DFT results

Ag2SiS3 [Cc, no. 9], -2% [010] uniaxial strain by DFT-r2SCAN => distance from Ag to its farthest first-shell neighbor 2.630 Å, ⟨ε⊥⟩ 0.858 %
Pb4Sn2S2TeSe3 [C2] by DFT-r2SCAN => computed band gap Eg 0.36 eV
Sn3As2Se3S3 [P1, no. 1] by DFT-r2SCAN => directionally averaged hole effective mass (harmonic mean) 0.232 m_0, ω_max(Γ) of the simulation cell 352.3 1/cm, E_mix (ref. Sn3As2S6 and Sn3As2Se6, both P-3) 0.480 meV atom⁻¹
HfTiZnIn [P4mm] by PET-OMat-S (machine-learned potential) => C44 70.12 GPa, νH 0.311, longitudinal wave velocity of the polycrystalline aggregate 4.135 km/s, S-wave velocity of the polycrystalline material 2.164 km/s, elastic Debye temperature θD 271.6 K
Ti6HfAl [P-6m2] by DFT-HSE06 => density of states within about 0.4 eV of the Fermi energy 0.609 states/eV per atom, Voigt–Reuss–Hill shear modulus 60.63 GPa, VRH Young's modulus 155.9 GPa, ω_max(Γ) of the simulation cell 284.3 1/cm, E_mix (ref. Ti3Al and Ti3Hf, both P63/mmc) 82.03 meV atom⁻¹, νH 0.286
TiVCN [R3m, no. 160], P = 5 GPa by AM05 => mean atomic volume 8.9 Å³ per atom
Al3In4As2Sb5 [R3m, no. 160], +2% [0001] uniaxial strain by MACE-MPA-0 (machine-learned potential) (remark: without LO-TO splitting) => ω_max(Γ) 302 1/cm
Pt3NiTa6 [Amm2, no. 38], +0.75% equibiaxial strain in (100) by DFT-PBEsol (remark: without LO-TO splitting) => ω_max(Γ) 184 1/cm
K2ZrWO6 [Fm-3m] by MS-B86bl => formation enthalpy -2.38 eV per atom
Pd2PtAg [P4/mmm, no. 123] by DFT-PBEsol => lowest optical phonon frequency at Γ (imaginary shown as negative) 129.8 1/cm, phonon-induced electrical resistivity parallel to the basal plane at 300 K 6.732 μΩ-cm, ρph(300 K) along c 5.848 μΩ-cm, λe-ph 0.285, electron mean free path λ (300 K) 14.86 nm
SnSc2C [R-3m, no. 166] by DFT-r2SCAN => mean atomic volume 18.3 Å³ per atom
GaAgZr [P-6m2, no. 187], at the lattice parameters of ZrAgAl by DFT-PBEsol => in-plane ρ0 × λ (⊥ c) 20.67 10⁻¹⁶ Ω m², ρ × λ parallel to the c axis 7.638 10⁻¹⁶ Ω m²